First-principles data

At the r2SCAN+rVV10 level, the reaction Ru(chd)(CO)3 → RuC9H8O3* (in which its C bonds to the surface's N; Ru(chd)(CO)3 = tricarbonyl(1,3-cyclohexadiene)ruthenium) on uncovered cubic TaN(100) in a distorted form (1.54 nm² surface unit cell) (remark: a structure isn't fully relaxed; the ideal slab's distortion is peculiar to this cell) shows a C–N bond length of the newly formed bond in the product of 1.43 Å.